[DD-PBE0 on HSE06 geometries] monoclinic gallium oxide, As(O) defect, charge 0, spin 1/2, on the O site with 3 Ga at a mean 1.91 Å, about Cs symmetry, nucleus: Ga with 4 O at 1.84 to 1.87 Å, 3.02 Å from the atom with the most spin, mean of 2 alike (remark: this charge is never the stable one): ⁶⁹Ga quadrupole coupling constant = 18.9 MHz, net unpaired spin inside the atomic Voronoi polyhedron = 0.014 electrons
[PBEsol ΔSCF on r2SCAN+rVV10 geometries] adsorbate-free Co (0001) facet, surface Co atom (bonded to 9 Co, and to Mg of the adsorbate; level with the adsorbate-free surface's top heavy atom; one of 3 alike) beside reacted MgCp2 (split into C5H5Mg (on Co) and C5H5 (on Co)), surface coverage 1.19 nm⁻² (remark: its lab check passed, but had no case like this; its calibration, in a metal, may not carry over; other products may be lower; about the mean of a spin-split line): cobalt 2p3/2 electron binding energy below the Fermi level after calibration against a single experimental peak = 778.22 eV
[r2SCAN-D4/SMD//B3LYP-D4] Ge–O bond-breaking reaction of the GeO2 model cluster Ge(OH)3-OGe(OH)3 with HO2⁻ (O–O bond retained) in water, 3 additional explicit water molecules, 1 M etchant, associative mechanism (remark: this method missed its lab check; the change with temperature is unreliable): common logarithm of the transition-state theory (TST) rate per bond per second in 1 molar etchant at 80 °C = 7.1
[LDA on r2SCAN+rVV10 geometries] bulk polar orthorhombic (Pca21) HfO2 (remark: not checked against measurements): total energy relative to the bulk m-phase (P21/c) = 48.6 meV per cation
[LAK on r2SCAN geometries] a-In2O3, H atom (of a hydroxyl; nearest O at 0.972 and 2.46 Å; its O has In at 2.21 Å (which has 5 O), In at 2.22 Å (5 O), In at 2.28 Å (5 O)) at an O vacancy holding two H (charge +2; as one H on metal and a hydroxyl; the missing O was bonded to 4 In; nearest metals In at 2.1 Å, In at 2.5 Å, In at 2.8 Å, In at 2.9 Å and In at 3.5 Å) (remark: such values missed their lab check, which had only other elements; a learned potential made the glass): ²H C_Q = 0.283 MHz, electric field gradient asymmetry parameter = 0.01
[HSE06-D3(BJ)//r2SCAN+rVV10] amorphous SiO2 surface bearing 4.1 OH groups per nm², MoCl5 adsorbed on a full inhibitor layer of butyl(dimethylamino)dimethylsilane (bound by SiMe2(nBu)(NMe2) + H* → SiC6H15* + C2H7N; 2.1 per nm²), simulation cell cross-section 1.45 nm² (remark: not checked against measurements; one patch of a glass that a learned potential made; the slab has a lower form): adsorption energy for molecular (undissociated) adsorption, negative if favourable = -0.83 eV
[harmonic transition-state theory on rev-vdW-DF2] elementary step CH3C(C)CH3* + * → CH3C(C)CH2* + H* on Ru(10-11) (remark: this method missed its lab check on barriers): log10(kf/s⁻¹) at 200 °C = 10.5, log10(kf/s⁻¹) at 300 °C = 10.8, log10(kf/s⁻¹) at 400 °C = 11.0, log10 of the reverse reaction rate per site in s⁻¹ at unit coverages and 300 °C = 5.9
[PBEsol (partly with r2SCAN force constants) + T-matrix and Boltzmann transport] diamond (carbon), Al(i) defect, -1 charge state, 1 × 10²⁰ defects per cm³, excluding phonon scattering by free carriers (remark: the same calculation in r2SCAN missed its lab check on dopants that give free carriers; from a small supercell, whose images affect the defect strongly): reduction in lattice thermal conductivity at 300 K = 78 %, Δ(1/κ) at 300 K = 1.5 m K/kW